- Hg2Sb2O7 (Fd-3m), neutral Hg-on-Sb antisite, 44-atom cell, from the pure elements: PBEsol (remark: doubtful: a missing or small moment may come from starting with too little spin, or none) E_form 7.29 eV
- MnPd14Ga (P4/mmm, #123), neutral Pd monovacancy (VPd) (site 5 of 5), 32-atom cell, chemical potentials of the pure elements: MACE-MPA-0 (machine-learned potential) E_form 1.24 eV
- SrCu3, (11-20) film, about 10 Å thick, with Zn for the outermost Cu: HSE06 calculated electronic band gap 0.00 eV
- Co3Pt4Ni2 (C2/m, #12): MACE-MPA-0 (machine-learned potential) volume per atom 13.3 A^3/atom